Calculated properties

We ran MACE-MPA-0 (machine-learned potential) on the point defect Nb_Ta (next to 8 Ta) in MoTa₇ in C2/m (1 in 28) and found that its ΔE_sub is 0.0 eV.
In experiments on O2Ti (phase not stated), the electron affinity is 4.2 eV (approximate, solar cell photoanode). When the (010) surface plane of baddeleyite-type O₂Ti (7.3 Å film) is calculated with DFT-LDA, the electron affinity (EA) is 4.2 eV.
When the point defect S_O (next to 2 Ru) in Ba₃O₉Ru₂Zr in P6₃/mmc (1 in 18) is calculated with DFT (PBEsol), the ΔE_sub is 2.5 eV.
We ran r2SCAN+rVV10 on the neutral point defect As_Ga (next to 2 N) in As₄B₅Ga₃N₄ in Cm (32-atom cell) and found that its DOS near E_F (about ±0.4 eV) is 0.087 states/eV per atom.
When the neutral point defect V_Sc in B₆Nb₂Sc in P-31m (54-atom cell, from the pure elements) is calculated with r2SCAN+SOC, the formation energy is 3.6 eV.
We ran hybrid DFT (HSE06) on a (001) thin film of Sc₃Se (about 8 Å thick) and found that its computed band gap is 0.0 eV.
When Ga8P4AsNSb2 in Cm is calculated with PET-OMat-S (machine-learned potential), the bulk elastic modulus is 63 GPa.
We ran HISS+SOC on Ag₂SiTe₃ in Cc and found that its conduction-band effective mass is 0.14 m_e.